{"formula": "Ba3CaO4", "sg": "Cmmm", "xc": "DFT (LDA)", "computed minimum direct band gap [eV]": 1.503}